Within non-SCC DFTB (tight binding), 2H-carborundum (from an initial WZ structure) is found to have an energy per atom referenced to the R3m structure of 10.43 meV per atom.